Computed values

the study of doping limits (r2SCAN+rVV10, against HSE06's band edges) run on MoSi2P4 [R3m] finished: p-type pinning energy relative to the VBM = -0.51 eV, upper limit of the Fermi level under n-type doping, measured down from the CBM = -0.95 eV
the study of doping limits (r2SCAN, against HSE06's band edges) run on Bi2SnTeO8 [P-1] finished: p-type pinning energy relative to the VBM = 2.02 eV, upper limit of the Fermi level under n-type doping, measured down from the CBM = 0.99 eV
the study of doping limits (r2SCAN+rVV10, against HSE06's band edges) run on aluminum monotelluride [R-3m, No. 166] finished: p-type pinning energy relative to the VBM = -0.79 eV
the study of doping limits (r2SCAN+rVV10, against HSE06's band edges) run on ZnInSnN3 (zinc indium tin nitride) [C222, No. 21] finished: p-type pinning energy relative to the VBM = 1.36 eV, upper limit of the Fermi level under n-type doping, measured down from the CBM = -0.96 eV
the study of doping limits (r2SCAN+rVV10, against HSE06's band edges) run on Ge2Se3 [P-31m, No. 162] finished: p-type pinning energy relative to the VBM = 0.22 eV
the study of doping limits (r2SCAN+rVV10, against HSE06's band edges) run on HfSe2I2 [C2/m] finished: p-type pinning energy relative to the VBM = -0.08 eV, upper limit of the Fermi level under n-type doping, measured down from the CBM = 0.30 eV
the study of doping limits (r2SCAN, against HSE06's band edges) run on Ca2ZnN2 (calcium zinc nitride) [I4/mmm, No. 139] finished: p-type pinning energy relative to the VBM = 0.42 eV, upper limit of the Fermi level under n-type doping, measured down from the CBM = -0.93 eV
the study of doping limits (r2SCAN+rVV10, against HSE06's band edges) run on ordered Ga0.8Al0.2N [I-4, No. 82] finished: p-type pinning energy relative to the VBM = 0.19 eV, upper limit of the Fermi level under n-type doping, measured down from the CBM = -1.20 eV
the study of doping limits (r2SCAN, against HSE06's band edges) run on hexagonal barium titanate [P63/mmc, No. 194] finished: p-type pinning energy relative to the VBM = 1.35 eV, upper limit of the Fermi level under n-type doping, measured down from the CBM = -0.85 eV
the study of doping limits (r2SCAN, against HSE06's band edges) run on Na3Be2ZnP3 (sodium beryllium zinc phosphide) [Cmcm, No. 63] finished: p-type pinning energy relative to the VBM = -0.36 eV, upper limit of the Fermi level under n-type doping, measured down from the CBM = -0.12 eV, larger of the n-type and p-type doping limits = -0.12 eV
the study of doping limits (r2SCAN+rVV10, against HSE06's band edges) run on Sr3TeS2 [C2/m] finished: p-type pinning energy relative to the VBM = -0.45 eV, upper limit of the Fermi level under n-type doping, measured down from the CBM = -1.32 eV, larger of the n-type and p-type doping limits = -0.45 eV
the study of doping limits (r2SCAN+rVV10, against HSE06's band edges) run on wurtzite-derived Mg2N3Sb finished: p-type pinning energy relative to the VBM = 0.83 eV, upper limit of the Fermi level under n-type doping, measured down from the CBM = -0.61 eV, lesser of the p-type doping limit above EV and the n-type doping limit below EC = -0.61 eV
the study of doping limits (r2SCAN, against HSE06's band edges) run on Na3AuO2 (sodium gold oxide) [P42/mnm, No. 136] finished: p-type pinning energy relative to the VBM = 0.04 eV
the study of doping limits (r2SCAN, against HSE06's band edges) run on CdZn2Sn3O9 [P3c1] finished: p-type pinning energy relative to the VBM = 1.87 eV
the study of doping limits (r2SCAN+rVV10, against HSE06's band edges) run on Ba3CaS4 [Cmmm] finished: p-type pinning energy relative to the VBM = -0.11 eV, upper limit of the Fermi level under n-type doping, measured down from the CBM = -1.21 eV
the study of doping limits (r2SCAN, against HSE06's band edges) run on LiAgZnSiO4 [I-4] finished: p-type pinning energy relative to the VBM = 0.57 eV, upper limit of the Fermi level under n-type doping, measured down from the CBM = 1.30 eV, lesser of the p-type doping limit above EV and the n-type doping limit below EC = 0.57 eV